First-principles data

Compound; Functional; Remark; Log10 of the forward rate constant in s⁻¹ (200 °C, per site at unit coverages); Log10 of the forward rate constant in s⁻¹ (300 °C, per site at unit coverages); Log10 of the forward rate constant in s⁻¹ (400 °C, per site at unit coverages); Log10 of the backward rate constant in s⁻¹ (300 °C, per site at unit coverages)
reaction Ta((CH3)3CN)(N(CH3)2)2(NH)* + H* → Ta((CH3)3CN)(N(CH3)2)(NH)* + HN(CH3)2* on N-terminated ε-TaN(10-11); harmonic transition-state theory on optB88-vdW//rev-vdW-DF2; the same calculation in rev-vdW-DF2 missed its lab check on barriers; -9.4; -5.5; -2.8; -9.2